First-principles data

crystal  space group  theory  calculated electronic band gap [eV]
calcium chromite spinel  -  HSE  4.26
K2HfOsO6  Fm-3m  HSE  0.17
monoclinic Mo10Tl3O30  C2/m, monoclinic  HSE  0.00
tetragonal ReNiSr2O6  I4/m, tetragonal  HSE  0.84